DFT-r2SCAN predicts that Zr4FeCo in #97 has a shear modulus of 32 GPa and a tensile modulus of 87 GPa.